With HSE06, we obtain for a slab cut parallel to the (010) plane of K₂NaGaAs₂ (around 7 angstroms thick, outermost potassium swapped out for cesium) a calculated E_g of 0.9 eV. Calculations on Ba₂Ca₂SbBiS (space group I4mm, No. 107) with LDA yield a calculated E_g of 0.3 eV.